Task: estimate the HISS result for a W vacancy near the interface of a-HfO2 on single-layer WSe2 (3.2 Å into the monolayer WSe2 from interface 1, at a site bonded to 6 Se) (remark: one site in one model; the carrier is trapped on other atoms nearby; the defect moves or rebonds away from this site; the same calculation in HSE06 missed its lab check).
Answer: Fermi level at the +2/+1 charge-state crossover, relative to the monolayer WSe2 VBM 0.23 eV and Fermi level at the +1/-1 charge-state crossover, relative to the monolayer WSe2 VBM 0.67 eV